DFT results

At the r2SCAN+rVV10 level, CuNiV2O7 (space group Cc, No. 9) shows a cell volume per atom of 13 Å^3/atom.

According to vdW-DF3-opt1, lithium aluminum disulfide (space group R3m, No. 160) has a cell volume per atom of 17 Å^3/atom.